Within HISS, a gold dopant on a titanium site (AuTi) in Cu3Au-type Pt₃Ti (25% Au) is found to have an electronic density of states near the Fermi level (within about 0.4 eV) of 0.451 states/eV per atom.